* orthorhombic V₅Si(010) surface [Cmmm], film thickness 12.2 Å: hybrid DFT (HSE06) workfunction 5.0 eV
* hexagonal MgZn₅Se₆ [P6̄2m]: DFT (r2SCAN) crystal density 4.936 g/cc, nearest-neighbor distance averaged over all atoms 2.422 Å, lattice parameter a 7.303 Å, lattice constant c 6.010 Å, mean bond length at the Zn site for 5-fold coordination 2.653 Å
* Ag7Cu3 [P4/mmm], (101) surface, 8.4 Å film: EAM (force field) E_surf 1.1 J/m2
* AlGa3Se4TeS [Pm]: DFT (PBEsol) orientationally averaged effective hole mass (harmonic average) 0.484 mₑ, formation energy referenced to the Pmm2 phases of Ga₄Se₄TeS and Al₄Se₄TeS 1.056 meV per atom
* trigonal YTlGeBr₆(112̄0) surface [P312], film thickness 14.4 Å: hybrid DFT (HSE06) E_surf 0.1 J/m2
* hexagonal Hf₄GaAsN₂(112̄0) surface [P6̄m2], film thickness 8.2 Å: DFT (PBEsol) E_surf 2.0 J/m2
* monoclinic Ti₅Se₈ [C2/m]: r2SCAN+SOC mean density of states in a window of roughly ±0.4 eV centred on E_F 0.656 states/eV per atom
* V2NbMoTe8 [Pmm2]: r2SCAN+rVV10 (remark: doubtful) average volume per atom 26 Å³/atom
* orthorhombic Ni₅Al(010) surface [Pmmn], film thickness 11.1 Å: HSEsol computed band gap 0.0 eV
* tetragonal Ag₄Zn₅ [I4/mmm]: r2SCAN+rVV10 mean density of states in a window of roughly ±0.4 eV centred on E_F 0.229 states/eV per atom
* Pb4GeTe5 [R-3m], (11-20) surface, 6.7 Å film: hybrid DFT (HSE06) computed direct gap E_g,dir 0.278 eV
* monoclinic IrPdSi₂(010) surface [P2₁/m], film thickness 3.5 Å: DFT (PBEsol) mean density of states in a window of roughly ±0.2 eV centred on E_F 0.536 states/eV per atom